Computed values

Li$_{2}$InGaSe$_{2}$Te$_{2}$ [Fmm2, orthorhombic] by PET-OMAD-S+D3(BJ) (machine-learned potential) → volume 26 Å³/atom
Fe2NiRhGe8 [Immm] by HSE06 (remark: doubtful: it includes the strain energy of another functional's geometry) → formation energy from the elements 0.1 eV/atom
FePd$_{6}$Co [P4/mmm, tetragonal] by PBEsol+DMFT → maximum long-time d-shell magnetic moment in the paramagnetic phase 3.001 μB, largest instantaneous d-shell magnetic moment 3.112 μB
MnCo2Tl3 [P4/mmm] by MACE-MPA-0 (machine-learned potential) (remark: without LO-TO splitting) → highest phonon wavenumber at q = 0 (without LO–TO splitting) 145 cm-1